Computed values

r2SCAN+rVV10 gives a CaI2(0001)/WS2(0001) junction a work of separation W_sep of 0.220 J/m^2, a closest atomic contact across the interface of 3.63 angstrom and a dipole potential step across the interface of -0.0969 eV.
r2SCAN+rVV10 gives a GaAs(110)/cubic SrZrO3(100) junction, lattice match 3 a work of separation W_sep of 0.850 J/m^2, a closest atomic contact across the interface of 1.92 angstrom and a dipole potential step across the interface of 1.81 eV.